We ran HSE06 on Y on Ge's site in rutile GeO2 [P42/mnm] (charge 0, spin 1/2, about Cs symmetry, nucleus: Ge with 6 O at 1.87 to 1.92 Å, 3.22 Å from the atom with the most spin) and found that its quadrupole coupling eQVzz/h of ⁷³Ge is 19.2 MHz, its field-gradient asymmetry η is 0.87, its net spin on the atom (in its Voronoi cell) is -0.001 electrons and its net p spin on the atom (in its PAW sphere) is -0.001 electrons.